First-principles data

As measured, Co (fcc, Fm-3m) has a work function of 5 eV. With RPBE on rescaled PBEsol geometries, we obtain for the (401) surface of Co in Fm-3m (unreconstructed, vicinal to (100)) (remark: not checked against measurements) an E_vac − E_F of 4.17 eV.